Calculated properties

monoclinic HfZrO₄ [Pc, #7], hydrogen–hydrogen complex (Hᵢ–Hᵢ), an ordered alloy by hybrid DFT (HSE06) => total spin moment for q = +2 0 Bohr magnetons, total spin moment for q = 0 0 Bohr magnetons, total spin moment for q = -2 0 Bohr magnetons
orthorhombic In₂TiO₅ [Pnma, #62], substitutional magnesium impurity at the indium site, site 4c at 0.17 0.25 0.74 by DD-RSH-CAM => acceptor ionization energy (0/−) 1.84 eV, (0/−) CTL below the CBM 2.67 eV
monoclinic KSb [P2₁/c, #14], antimony monovacancy, site 4e at 0.32 0.6 0.29, in the growth that favours it most by r2SCAN+rVV10 with HSE06 band edges (remark: further charges may be stable) => ΔH_f (E_F = E_VBM + E_g/2) 0.69 eV
orthorhombic Tm₃B₅O₁₂ [Pmna, #53], interstitial thulium by r2SCAN with HSE06 band edges => PL band width W(300 K) for hole capture by the +2 state 0.71 eV
LiTbO2 [Pnma], (100) surface, ending in O over Tb, from the bulk band edges by DFT (r2SCAN) (remark: 4f levels left out) => conduction band minimum below the vacuum level 1.58 eV
orthorhombic Sc₂W₃O₁₂, substitutional vanadium impurity at the scandium site by r2SCAN with HSE06 band edges => number of unpaired electrons per defect of charge +2 0.00, number of unpaired electrons per defect of charge +1 1, number of unpaired electrons per defect of charge 0 2, number of unpaired electrons per defect of charge -1 3
Bi6GeTe10 [R-3m], (0001) surface, ending in Te over Bi, Te, Bi, Te, Te, Bi, Te and Ge, from the bulk band edges by r2SCAN+rVV10 => conduction band minimum below the vacuum level 4.37 eV
orthorhombic BaSc₂Te₄ [Pnma, #62], self-trapped electron polaron by r2SCAN+rVV10 (remark: no self-trapped carrier was found) => energy gain of the trapped state over the delocalized state 0.00 eV